Calculated properties

a substrate-free Hf$_{0.5}$Zr$_{0.5}$O$_{2}$ film 8 cation layers thick, cut parallel to the (011) plane of the monoclinic P21/c crystal (Hf and Zr ordered on alternate planes, bare slab biaxially strained by -3%) was studied in one-shot HSE06 on r2SCAN+rVV10 orbitals and geometries (remark: not checked against measurements; the k-mesh can miss a band edge), where its ionisation energy (face with the higher vacuum level) equals 8.06 eV, its ionisation energy (face with the lower vacuum level) equals 7.97 eV, its electron affinity (face with the higher vacuum level) equals 2.51 eV, its electron affinity (face with the lower vacuum level) equals 2.42 eV and its calculated band gap (counting any surface states) equals 5.55 eV.

Within r2SCAN+rVV10, a free-standing (111) film of 5 cation layers cut from monoclinic (P21/c) ZrO2 (with 1 HCl taken up on each face per 49 Å² cell) (remark: not checked against measurements; sensitive to the arrangement of H; the k-mesh can miss a band edge) is found to have an ionisation energy (mean of both faces) of 7.76 eV, an electron affinity (mean of both faces) of 3.73 eV and a calculated band gap (counting any surface states) of 4.04 eV.

Within r2SCAN+rVV10, an isolated slab with 7 metal-atom layers built from bulk ferroelectric Pca21 HfO$_{2}$ in the (011) orientation (polar c axis, bare surfaces) (remark: not checked against measurements; it may have no barrier to the lower form; only metastable; the k-mesh can miss a band edge) is found to have an ionisation energy (polarization's positive face) of 4.23 eV, an ionisation energy (polarization's negative face) of 6.30 eV, an electron affinity (polarization's positive face) of 1.73 eV, an electron affinity (polarization's negative face) of 3.80 eV and a calculated band gap (counting any surface states) of 2.50 eV.

Within r2SCAN+rVV10, an isolated slab of 8 cation layers cleaved from bulk α-Al$_{2}$O$_{3}$ (corundum, R$\bar{3}$c) along the (01$\bar{1}$2) plane (bare slab, Miller indices for a 4.8 × 4.8 × 13.0 Å cell) (remark: the same calculation in HSE06 missed its lab check; the k-mesh can miss a band edge) is found to have an ionisation energy (from the bulk band edge, mean of both faces) of 7.29 eV.

a free-standing (11-20) film of 10 cation layers cut from wurtzite (P63mc) ZnO (bare) was studied in r2SCAN+rVV10 (remark: the same calculation in HSE06 missed its lab check; the k-mesh can miss a band edge), where its ionisation energy (from the bulk band edge, mean of both faces) equals 6.25 eV.